{"compound": "rhombohedral intermetallic SrMgPtAg", "space_group": "R3m", "method": "r2SCAN meta-GGA", "width of the energy range where the principal components of Re ε differ in sign [eV]": 0.00, "mean interband ε″ (800–2500 nm)": 30}
{"compound": "tetragonal intermetallic Ti2Ni2CuAl5", "space_group": "P4/mbm", "method": "r2SCAN meta-GGA", "width of the energy range where the principal components of Re ε differ in sign [eV]": 0.00, "mean interband ε″ (800–2500 nm)": 46}
{"compound": "orthorhombic intermetallic Y5NiGa2", "space_group": "Pbam", "method": "r2SCAN meta-GGA", "width of the energy range where the principal components of Re ε differ in sign [eV]": 0.00, "mean interband ε″ (800–2500 nm)": 35}
{"compound": "SrCaPdZn", "space_group": "R3m", "method": "r2SCAN+rVV10", "width of the energy range where the principal components of Re ε differ in sign [eV]": 0.00, "mean interband ε″ (800–2500 nm)": 26}
{"compound": "Sr2Pt3Cu", "space_group": "R-3m", "method": "r2SCAN meta-GGA", "width of the energy range where the principal components of Re ε differ in sign [eV]": 0.00, "mean interband ε″ (800–2500 nm)": 27}
{"compound": "HfRu6Al5", "space_group": "Immm", "method": "r2SCAN meta-GGA", "width of the energy range where the principal components of Re ε differ in sign [eV]": 0.00, "mean interband ε″ (800–2500 nm)": 31}
{"compound": "tetragonal intermetallic MgAg2Ga2", "space_group": "I4/mmm", "method": "r2SCAN meta-GGA", "width of the energy range where the principal components of Re ε differ in sign [eV]": 0.15, "mean interband ε″ (800–2500 nm)": 38}
{"compound": "CuAg4S2", "space_group": "R-3m", "method": "r2SCAN meta-GGA", "width of the energy range where the principal components of Re ε differ in sign [eV]": 0.00, "mean interband ε″ (800–2500 nm)": 4.3}
{"compound": "Nb2Cu", "space_group": "P4/nmm", "method": "r2SCAN meta-GGA", "width of the energy range where the principal components of Re ε differ in sign [eV]": 0.00, "mean interband ε″ (800–2500 nm)": 41}
{"compound": "tetragonal strontium palladium platinum germanide (Sr2Pd4PtGe3)", "space_group": "P-4m2", "method": "r2SCAN meta-GGA", "width of the energy range where the principal components of Re ε differ in sign [eV]": 0.00, "mean interband ε″ (800–2500 nm)": 30}
{"compound": "rhombohedral intermetallic Mg2Co3Zn", "space_group": "R-3m", "method": "r2SCAN meta-GGA", "width of the energy range where the principal components of Re ε differ in sign [eV]": 0.00, "mean interband ε″ (800–2500 nm)": 39}
{"compound": "tetragonal intermetallic Sc4Mg3Ni", "space_group": "P4/mmm", "method": "r2SCAN meta-GGA", "width of the energy range where the principal components of Re ε differ in sign [eV]": 0.00, "mean interband ε″ (800–2500 nm)": 32}
{"compound": "hexagonal lithium iridium silicide (Li2IrSi3)", "space_group": "P6_3/mmc", "method": "r2SCAN meta-GGA", "width of the energy range where the principal components of Re ε differ in sign [eV]": 0.00, "mean interband ε″ (800–2500 nm)": 13}
{"compound": "orthorhombic intermetallic Cu5AuZn6", "space_group": "Cmmm", "method": "r2SCAN meta-GGA", "width of the energy range where the principal components of Re ε differ in sign [eV]": 0.00, "mean interband ε″ (800–2500 nm)": 12}
{"compound": "orthorhombic rhodium palladium germanide (Rh3PdGe2)", "space_group": "Pmc2_1", "method": "r2SCAN meta-GGA", "width of the energy range where the principal components of Re ε differ in sign [eV]": 0.00, "mean interband ε″ (800–2500 nm)": 46}
{"compound": "Zr4GeC2Sb", "space_group": "P-6m2", "method": "r2SCAN meta-GGA", "width of the energy range where the principal components of Re ε differ in sign [eV]": 0.00, "mean interband ε″ (800–2500 nm)": 32}
{"compound": "orthorhombic SrAg2TeSe4", "space_group": "Imma", "method": "r2SCAN+rVV10", "width of the energy range where the principal components of Re ε differ in sign [eV]": 0.00, "mean interband ε″ (800–2500 nm)": 23}
{"compound": "tetragonal intermetallic ScRu2Al2", "space_group": "P4/mbm", "method": "r2SCAN meta-GGA", "width of the energy range where the principal components of Re ε differ in sign [eV]": 0.00, "mean interband ε″ (800–2500 nm)": 36}
{"compound": "La2RuCu3Ga4", "space_group": "P-4m2", "method": "r2SCAN meta-GGA", "width of the energy range where the principal components of Re ε differ in sign [eV]": 0.00, "mean interband ε″ (800–2500 nm)": 45}
{"compound": "LaAu3Ge", "space_group": "Cm", "method": "r2SCAN meta-GGA", "width of the energy range where the principal components of Re ε differ in sign [eV]": 0.00, "mean interband ε″ (800–2500 nm)": 34}
{"compound": "orthorhombic intermetallic YNi2Ga", "space_group": "Pmma", "method": "r2SCAN meta-GGA", "width of the energy range where the principal components of Re ε differ in sign [eV]": 0.00, "mean interband ε″ (800–2500 nm)": 46}
{"compound": "rhombohedral intermetallic Sc4PdAgZn2", "space_group": "R-3m", "method": "r2SCAN meta-GGA", "width of the energy range where the principal components of Re ε differ in sign [eV]": 0.00, "mean interband ε″ (800–2500 nm)": 14}
{"compound": "orthorhombic intermetallic Sc5MgAu6", "space_group": "Immm", "method": "r2SCAN meta-GGA", "width of the energy range where the principal components of Re ε differ in sign [eV]": 0.00, "mean interband ε″ (800–2500 nm)": 24}
{"compound": "tetragonal intermetallic YAg2Zn4", "space_group": "I4/mmm", "method": "r2SCAN meta-GGA", "width of the energy range where the principal components of Re ε differ in sign [eV]": 0.00, "mean interband ε″ (800–2500 nm)": 31}